gas-phase silylation MoH2Cp2 + SiH2Cl2 → MoH(SiHCl2)Cp2 + H2 by ωB97X-D3(BJ) => d(Mo–Si) of the new bond in the first product 2.44 Å, BO_Mayer(Mo–Si) of the new bond in product 1 0.91, first product's Hirshfeld charge on molybdenum 0.32 e, second-product H–H separation for the newly formed bond 0.76 Å, MBO of the newly formed H–H bond in the second product 1.00
O dangling bond (backed by one Si) with added H near the interface of SiO2 on Si0.75Ge0.25(001) strained to Si, 5.4 Å into the a-SiO2 from interface 1 by r2SCAN meta-GGA (remark: one site in one model; a lower structure may be missing; the same calculation in HSE06 missed its lab check) => binding energy relative to an isolated H atom (positive if bound) with the Fermi level at the valence band maximum of Si0.75Ge0.25 4.71 eV, energy gain on capture of a neutral H atom from vacuum (Fermi level at the centre of the Si0.75Ge0.25 gap, positive if exothermic) 4.43 eV, energy cost of removing the bound H as a free atom with EF at the conduction band edge of Si0.75Ge0.25 4.14 eV
interstitial H near the interface of SiO2 on Si(110), 5.2 Å into the amorphous SiO2 from interface 2, bonded to 1 O at charge +1, bonded to 1 Si at charge -1 by HISS (remark: one site in one model; one charge is only metastable; a lower state of another sort isn't counted; the same calculation in HSE06 missed its lab check) => (+1/0) charge transition level above the Si VBM 1.80 eV
substitutional Ir on the Ti site in amorphous TiN, site-averaged by RPBE on r2SCAN geometries (remark: not checked against measurements; a learned potential made the glass) => E_sub (vs. bulk Ir and bulk Ti) 3.25 eV
dissociation step cyclo[CH2CH2CHCHCH]_ads → CpH_ads + H_ads on the NiSi2(111) slab terminated by Si by rev-vdW-DF2 (remark: not checked against measurements) => ΔE of reaction with adsorbates at infinite separation 0.18 eV
product complex of the gas-phase protolysis Rh(CH2CHCH2)3 + HN(CH3)2 → Rh(CH2CHCH2)2(N(CH3)2) + CH3CHCH2, S = 0 by PBE0-D3(BJ)//ωB97X-D3(BJ) (remark: not checked against measurements) => relative enthalpy at 298 K (vs. separated reactants) 46.5 kJ/mol
amorphous SiO2 with 4.1 OH per nm², bis(ethylcyclopentadienyl)ruthenium adsorbed on a full inhibitor layer of 1,2,4-triazole (bound by triazole + OH* → C2H2N3* + H2O; 3.4 per nm²), less one molecule per cell,, 1.45 nm² cell by rev-vdW-DF2//r2SCAN+rVV10 (remark: not checked against measurements; one patch of a glass that a learned potential made; the slab has a lower form) => molecular ΔE_ads (negative for binding) -0.85 eV
cubic In2O3, point defect Y_{In}, charge +1, spin 1/2, on the In site with 6 O at a mean 2.19 Å, about C2 symmetry, nucleus: In with 6 O at 2.12 to 2.26 Å, 2.26 Å from the atom with the most spin, mean of 2 alike by HSE06 hybrid DFT (remark: the isotropic part lacks core polarization) => smallest-magnitude principal value of the ¹¹⁵In hyperfine tensor -50.0 MHz, principal ¹¹⁵In hyperfine coupling constant of intermediate magnitude -50.6 MHz, ¹¹⁵In HFC tensor principal value of greatest magnitude -54.0 MHz
clean TiN (100) facet, reaction HfCl4 → HfCl3* + Cl*, in-plane cell area 1.16 nm², pressure of the gas 10 Pa by transition-state theory on r2SCAN+rVV10 (remark: this method missed its lab check on sticking probabilities; the product can fall back, so it assumes a further step that takes 1 s) => common logarithm of the net per-site reaction rate in s⁻¹ at 150 °C, competition from other reactions ignored -16.9, common logarithm of the net per-site reaction rate in s⁻¹ at 250 °C, competition from other reactions ignored -13.4, common logarithm of the net per-site reaction rate in s⁻¹ at 350 °C, competition from other reactions ignored -11.0, common logarithm of the net per-site reaction rate in s⁻¹ at 450 °C, competition from other reactions ignored -9.3
(2×1)-reconstructed Si0.5Ge0.5(100) surface with one H bonded to each dimer atom and 4.9 HCl per nm² added afterward, recoil ejection of GeH2 from the surface, kick along the outward normal to the group GeH2 as a whole, which has 1 Ge-Si and 1 Ge-Ge bonds to the surface and whose Ge lies 3.36 Å below the highest atom, 1.22 nm² cell at 0 K, one trajectory after a recoil of 5.831 eV by r2SCAN molecular dynamics => restoring force on GeH2 at 241.94 fs -0.02 eV/Å, restoring force on GeH2 at 303.91 fs 0.14 eV/Å, restoring force on GeH2 at 371.77 fs 0.12 eV/Å, restoring force on GeH2 at 445.34 fs -0.01 eV/Å, restoring force on GeH2 at 515.44 fs 0.02 eV/Å
wurtzite AlN, point defect Ca_{Al}, ground-state configuration in each charge state by DD-r2SCAN (remark: not checked against measurements) => (1-/0) level relative to the valence band maximum 1.57 eV, pressure coefficient of the energy separation from the VBM up to the (0/-1) level 3 meV/GPa, rate of change with pressure of EC − ET for the (0/-1) level 41 meV/GPa
the gas-phase dissociative ionization e⁻ + InBr2I → InBrI + Br⁺ + 2 e⁻ by PBE0-D3(BJ)//ωB97X-D3(BJ) (remark: not checked against measurements) => thermochemical threshold at 0 K 14.84 eV
Mo3Si film grown by thermal ALD from sequential MoF5 and Si2H6 exposures, in that order, on Si-terminated Mo3Si(110), doses: 10 Pa for 2 s then 100 Pa for 10 s, with 5 s purges by a mean-field microkinetic model on rev-vdW-DF2 (worse than guessing on published processes) (remark: this model missed its lab check; growth from the precursor alone may be false; some by-products' volatility is assumed; saturation is unsure, as dense layers rebuild the surface; by-products leave only because the model's crowding weakens their binding; self-limited growth, off the film's composition; the outcome rests on a by-product's vapour pressure, which is very unsure) => net per-cycle Mo growth at 100 °C 0.33 atoms/nm², net per-cycle Si growth at 100 °C 0.66 atoms/nm²
amorphous InGaZnO4, O atom (neighbours Ga at 1.82 Å (which has 4 O), Ga at 1.84 Å (4 O), Ga at 2.01 Å (5 O); 2.35 Å from the defect) at interstitial H (charge -1; as H on metal; nearest metals In at 1.7 Å, Ga at 1.9 Å, Ga at 2.9 Å, In at 3.4 Å and In at 3.5 Å) by HSE06 on r2SCAN geometries (remark: such values missed their lab check; a learned potential made the glass; usually not the lowest form at this charge) => ¹⁷O NMR quadrupolar coupling parameter C_Q 5.21 MHz, ηQ 0.63
Cu2Sb (space group P4/nmm, #129), monocrystalline with (001) top facet, current flow in the plane of that facet and normal to [100], zero surface specularity by r2SCAN + a Boltzmann size-effect model (remark: not checked against measurements; its bulk resistivity comes from a calculation that missed its lab check) => line resistivity at 295 K (5 nm CD, aspect ratio 1) 29.3 μΩ cm, line resistivity at 295 K (10 nm CD, aspect ratio 1) 18.8 μΩ cm, line resistivity at 295 K (20 nm CD, aspect ratio 1) 13.5 μΩ cm
antipolar Pbca phase of ZrO2 with Y and Ta substituted on 12.5% and 12.5% of the cation sites, respectively, fully relaxed, single Zr24Y4Ta4O64 SQS by DFT (PBEsol) (remark: not checked against measurements) => energy referenced to the polar Pca21 structure -9.8 meV per formula unit
bare tungsten(110), reaction HfCl4 → HfCl3* + Cl* at a full inhibitor layer of hexafluoroacetylacetone (enol) (bound by Hhfac → C5HO2F6* + ½ H2; 2.0 per nm²), 1.48 nm² of surface per supercell by optB88-vdW//r2SCAN+rVV10 (remark: not checked against measurements; an unconfirmed saddle) => apparent barrier (transition state vs. separated reactants) -1.14 eV, transition-state destabilization by the inhibitor (positive if raised), inhibited minus uninhibited surface at their respective best sites 1.31 eV
reaction RhO(EtCp)* → RhO* + (EtCp)* on Rh(211) by harmonic transition-state theory on r2SCAN+rVV10//rev-vdW-DF2 (remark: the same calculation in rev-vdW-DF2 missed its lab check on barriers; a bond is so stretched that an adsorbate may be little more than its pieces; the saddle has no imaginary mode on a rigid slab; the barrier may be far too high, as the path may not begin at the reactant's lowest pose; the slab's lower magnetic state isn't used) => lg(k_fwd/s⁻¹) at 200 °C 9.5, lg(k_fwd/s⁻¹) at 300 °C 10.1, lg(k_fwd/s⁻¹) at 400 °C 10.5
the gas-phase dissociative ionization e⁻ + MnCl → Mn⁺ + Cl + 2 e⁻ by PBE0-D3(BJ)//ωB97X-D3(BJ) (remark: not checked against measurements) => thermochemical threshold at 0 K 10.87 eV
SiON wet-etch step in which OH⁻ cleaves the Si-O bond of the model cluster Si(OSiH3)2(NH2)-OSiH3 in water, 3 added explicit waters, c(etchant) = 1 mol/L, along the associative path by LC-ωPBE-D3(BJ)/SMD//B3LYP-D4 (remark: this method missed its lab check; the change with temperature is unreliable) => log10(k_Eyring/s⁻¹) per bond at 80 °C with 1 mol/L etchant 3.1
In-Zn-O in the amorphous phase (In:Zn at. ratio 1:3), O atom (bonded to 3 Zn; 3.74 Å from the defect) at an O vacancy (charge +2; the missing O was bonded to 1 In and 3 Zn; nearest metals Zn at 1.9 Å, In at 2.6 Å, Zn at 2.7 Å, Zn at 2.7 Å and Zn at 3.1 Å) by HSE06 on r2SCAN geometries (remark: such values missed their lab check; a learned potential made the glass) => ¹⁷O NMR quadrupolar coupling parameter C_Q 4.02 MHz
neutral Y atom interacting with a neutral Tl atom in vacuum, b = 0 trajectory on the lowest electronic state found, as a function of relative translational energy by scalar-relativistic PBE0 (remark: not checked against measurements) => minimum interatomic separation R_min in a collision at 300 eV 0.982 Å, minimum interatomic separation R_min in a collision at 1000 eV 0.733 Å, minimum interatomic separation R_min in a collision at 3000 eV 0.532 Å
In-Zn-O in the amorphous phase (In:Zn at. ratio 1:1), O atom (bonded to 1 In and 3 Zn; 3.61 Å from the defect) at interstitial H (charge -1; as a hydroxyl; nearest metals Zn at 2.5 Å, In at 2.6 Å, In at 2.7 Å, Zn at 2.8 Å and In at 2.8 Å) by r2SCAN meta-GGA (remark: not checked against measurements; a learned potential made the glass; it may ionize in a larger cell; metals trap two of the electrons, and in HSE06 such forms are almost never as stable as charge +1; includes a lasting rearrangement of the glass; without the cell's charged background, about 0.2 eV higher per unit of positive charge; with the core hole its sign may differ) => initial-state O 1s core-level binding energy shift relative to the O average in the defect-free film 0.13 eV, initial-state chemical shift of the O 1s XPS binding energy from the same atom's defect-free value 0.02 eV
P21/c ZrO2 with 6.25% of the cations replaced by Sc and 6.25% by V, fully relaxed, single Zr28Sc2V2O64 SQS by r2SCAN+rVV10 => ECN(O) 3.2, average first-shell bond length of O 2.101 Å